Calculated properties

Calculations on the Ba 3d core level of Ba5Ge3F [I4/mcm] (reference: barium, in space group 229) with r2SCAN yield a binding energy EB (EF = 0) of 779.88 eV, a XPS binding energy shift of -0.62 eV, an initial-state contribution to the core-level shift of -0.96 eV and a screening contribution to the core-level shift of 0.33 eV.